Calculated properties

ZrTi2InC [P4/mmm] was studied in r2SCAN, where its elastic constant (C11) equals 288 GPa, its elastic constant (C12) equals 96.9 GPa, its elastic constant (C13) equals 61.1 GPa, its elastic constant (C33) equals 299 GPa, its elastic constant (C44) equals 61.8 GPa and its elastic constant (C66) equals 107 GPa.
C₂H₄BrN₃ [P2₁/c] was studied in r2SCAN+rVV10, where its bulk over shear modulus equals 2.27, its longitudinal sound speed equals 3.48 km/s, its transverse sound speed equals 1.83 km/s, its mean sound speed equals 2.05 km/s, its Debye temperature equals 270 K and its minimum lattice thermal conductivity equals 0.78 W/(m K).
Within r2SCAN, IrPdAl₂ [P4/mmm] is found to have a states at the Fermi level per eV per atom of its element (Ir 5d) of 0.16, a states at the Fermi level per eV per atom of its element (Pd 4d) of 0.17 and a states at the Fermi level per eV per atom of its element (Al 3p) of 0.17.
Within r2SCAN shifted to the HSE06 gap, AgCO₂N₃ [Pbcm] is found to have a refractive index at long wavelengths of 1.85, an electronic permittivity of 3.42, a refractive index at 589 nm of 1.90, a birefringence at long wavelengths of 0.526, a birefringence at 589 nm of 0.572 and a Abbe number of 22.
Within r2SCAN, TaNbGaB [P3̄m1] is found to have a reflectance (450 nm) of 45 %, a reflectance (550 nm) of 46 %, a reflectance (633 nm) of 48 % and a reflectance (650 nm) of 48 %.
Within r2SCAN, BaPt3GeSi [Cmcm] is found to have a resistivity times mean free path along worst axis of 31.2 ×10⁻¹⁶ Ω m².
CaNiSi₂ [Cmcm] was studied in r2SCAN, where its quadrupole coupling size (Ni) equals 7.55 MHz and its highest NQR line (Ni) equals 4.24 MHz.
Within r2SCAN+rVV10, C₁₆H₉ClF₃N₃O₂ [Pc] is found to have an electrons per atom (filled shells, C 2p) of 2.6, a band centre from the valence band top (filled shells, C 2p) of -4.92 eV, an electrons per atom (filled shells, H 1s) of 0.7, a band centre from the valence band top (filled shells, H 1s) of -5.81 eV, an electrons per atom (filled shells, O 2p) of 4.2 and a band centre from the valence band top (filled shells, O 2p) of -4.24 eV.
La₂MgRhO₆ [P1̄] was studied in r2SCAN, where its mean Bader charge (La) equals 2.15 e, its mean Bader charge (Mg) equals 1.75 e, its mean Bader charge (Rh) equals 1.59 e and its mean Bader charge (O) equals -1.27 e.
Ca₂La₂Rh₃ [R3̄m] was studied in r2SCAN, where its shear modulus equals 16.3 GPa, its Young's modulus equals 45.0 GPa, its Poisson ratio equals 0.38, its density equals 6.50 g/cm³, its hydrostatic bulk modulus equals 59.7 GPa and its universal anisotropy index equals 4.5.
AgGaTeS [Cc] was studied in r2SCAN+rVV10 shifted to the HSE06 gap, where its refractive index at long wavelengths equals 2.77, its electronic permittivity equals 7.65, its refractive index at 589 nm equals 3.18, its birefringence at long wavelengths equals 0.095, its birefringence at 589 nm equals 0.121 and its onset of direct absorption at 1 per μm equals 1.82 eV.
ZrRhPtCu [Pmmm] was studied in r2SCAN, where its absorption of a small sphere in water (400 to 700 nm) equals 7.0 μm²/μm³ and its absorption of a small sphere in water (700 to 1350 nm) equals 1.8 μm²/μm³.
Within r2SCAN, Ta₂NiAu [P4mm] is found to have a states at Fermi level with spin-orbit coupling of 0.63 per eV per atom.
Within r2SCAN+U, Rb₇Fe₂O₈ [P2₁/c] is found to have a hole mass (along b) of 13 m_e and a hole mass (along a) of 16 m_e.
Within r2SCAN, NbNiB [C2/m] is found to have a quadrupole coupling size (Ni) of 1.38 MHz, a highest NQR line (Ni) of 0.788 MHz, a field gradient Vzz (B) of 0.31 ×10²¹ V/m², a field gradient's asymmetry (B) of 0.26, a quadrupole coupling size (B) of 0.307 MHz and a highest NQR line (B) of 0.155 MHz.
NaGeTaO₅ [C2/c] was studied in r2SCAN shifted to the HSE06 gap, where its refractive index at long wavelengths equals 1.87, its electronic permittivity equals 3.49, its refractive index at 589 nm equals 1.90, its birefringence at long wavelengths equals 0.092, its birefringence at 589 nm equals 0.103 and its Abbe number equals 35.